compound  symmetry  case  functional  result
Na2HgI4  P-4m2  -  DFT-HSE06  V/N 40.2 Å3/atom
Sc2NiAs  Amm2  (111) surface, no spin  DFT-r2SCAN  E_surf 1.20 J m⁻²